Computed values

Within r2SCAN+rVV10, Fr2Cu2TiTe4 (space group C222) is found to have a hole mass (along b) of 0.79 m_e, a hole mass (along c) of 1.3 m_e and a hole mass (along a) of 2.2 m_e.